DFT results

- WMoS2Se2 in No. 156: PBE+D3(BJ) lattice constant a 3.214 Å, lattice parameter c 24.86 Å
- Pd2GeSi in No. 11, (001) surface plane, 18.9 Å thick: LDA average DOS within approximately ±0.2 eV of the Fermi level 0.367 states/eV per atom
- LaPt2Si2 in No. 67, In_Si (5-fold site), substituted fraction x = 1/12: rev-vdW-DF2 (remark: doubtful: it includes the strain energy of another functional's geometry) substitution energy 0.80 eV
- alpha-sodium disulfide in No. 189: PBEsol density 2.075 g/cm³, ⟨dNN⟩ 2.502 Å, lattice constant a 7.599 Å, lattice parameter c 5.284 Å, average distance from S to the nearest atom 2.138 Å; vs lab value: density = 2.01 g/cm³ (α, Na2O2 type), a = 7.629, c = 5.394 Å (α, Na2O2 type, X-ray diffraction)